First-principles data

hydroxylated (-111) surface of monoclinic HfO2 with 2.3 terminal and 2.3 bridging OH groups per nm², surface Hf atom (bonded to 7 O; 1.5 Å below the adsorbate-free surface's top heavy atom) beside intact adsorbed Ti(OMe)4, adsorbed at an areal density of 0.76/nm² | r2SCAN on r2SCAN+rVV10 geometries (remark: a bond of the surface opens) | atoms-in-molecules (AIM) charge on Hf in the ground state: 2.67 e | Hf Bader charge (core-hole state, incl. hole charge): 2.83 e